Simulation summary

According to r2SCAN+rVV10, the etch step (*Si)(*SiH)2SiH + HCl(g) → (*Si)(*SiH)SiHCl + *SiH2 (HCl breaking the Si-Si chain bond) on H-Si(110) surface with each top Si atom singly terminated (1.25 nm² surface cell) has a Si-Cl distance at the transition state (a bond that the reaction forms) of 2.62 Å, a Si-H distance at the transition state (a bond that the reaction forms) of 1.67 Å, a scissile Cl–H bond length in the transition structure of 1.94 angstrom, a TS bond distance of the Si–Si bond cleaved in the reaction of 2.78 angstrom and a lower bound on the imaginary frequency of the transition state of 482 cm^-1.